Simulation summary

SevenNet-l3i5 (machine-learned potential) gives Al1 As3 Ga4 P2 (space group R3m) (-1.5% biaxial strain in the (0001) plane) an energy relative to the unstrained cell of 4.656 meV/atom and a mean in-plane stress, positive in tension of -2.274 GPa.

PET-OMat-S (machine-learned potential) predicts that As2 Ca4 H1 I1 (space group R-3m) has a volume of 26.9 Å³ per atom.

HSE06+D3(BJ) gives hafnium selenide (HfSe3) (space group P2_1/m) (+0.75% uniaxial strain along [010]) a volume of 22.4 Å³ per atom.

rev-vdW-DF2 gives calcium lanthanum aluminum nitride (Ca2LaAlN) (space group P4/mmm) a volume of 24.6 Å³ per atom.

evGW@r2SCAN gives indium tantalum oxide (InTaO4) (space group I4_1/a) a calculated smallest direct gap of 4.693 eV.

PBEsol gives CaLa2InS (space group P4/mmm) a volume of 31.2 Å³ per atom.

PET-OMat-S (machine-learned potential) gives Se1 Te1 Zn2 (space group P4/mmm) a bulk modulus of 65 GPa.

vdW-DF-cx predicts that In6 S2 Se2 Te5 (space group C2/m) has a density of states within about 0.4 eV of the Fermi level of 0.262 states/eV per atom.

vdW-DF3-opt2 predicts that Ge1 Se1 Te1 (space group P3m1) has a volume of 24.3 Å³ per atom.

WC predicts that Ba2 Ga1 O6 Sb1 (space group Fm-3m) has an energy of formation of -2.29 eV per atom.

r2SCAN+rVV10 gives In2TiCl6 (space group C2/m) (remark: doubtful) a mean electron mass of 1.39 electron masses.

r2SCAN gives Ge1 Na2 Sn1 Te4 (space group Fmm2) a volume of 37.2 Å³ per atom.

LDA gives bismuth gallium oxide (BiGaO3) (space group Cm) (at 3 GPa) (remark: doubtful) a volume of 12.2 Å³ per atom.

PBEsol gives SrZnSeO5 (space group C2/c) a volume of 12.2 Å³ per atom.

MACE-MPA-0 (machine-learned potential) predicts that Cd1 Hg2 In3 Sb3 Te3 (space group Cm) (remark: without LO-TO splitting) has a top optical phonon of 166 cm⁻¹.

PBEsol predicts that Al3 As1 In1 P2 Sb1 (space group P1) has a Vickers hardness (empirical estimate) of 5.402 GPa, a longitudinal speed of sound in a polycrystal of 5.463 km/s, a transverse speed of sound in a polycrystal of 3.024 km/s and an elastic Debye temperature of 347.2 K.

r2SCAN predicts that CuTeF6 (space group Fm-3m) has a density of 3.776 g/cm³, a mean distance to the nearest neighbour of 2.028 Å, a lattice constant a of 8.127 Å and a mean distance from the Cu site to its 6 nearest neighbours of 2.027 Å.

B1WC predicts that Al3 As4 Ga5 Sb4 (space group Amm2) has a calculated band gap of 0.93 eV.

rSCAN predicts that calcium aluminum antimonide (CaAl2Sb2) (space group R-3m) (remark: doubtful: it includes the strain energy of another functional's geometry) has an energy of formation of -0.53 eV per atom.

SevenNet-0+D3(BJ) (machine-learned potential) gives Ga4PAsSb2 (space group Pmm2) (+1.5% uniaxial strain along [010]) a volume of 24.8 Å³ per atom.

PBEsol gives Al1 B1 Ga1 In1 P4 (space group I-4) a volume of 18.8 Å³ per atom.

r2SCAN gives thallium indium sulfide (TlInS) (space group Cmcm) a volume of 28.5 Å³ per atom.

r2SCAN gives Al1 B1 Ga2 P4 (space group P-42m) a volume of 17.9 Å³ per atom.

r2SCAN predicts that HfSnPtSeS5 (space group P1) (remark: doubtful) has a mean electron mass of 0.86 electron masses.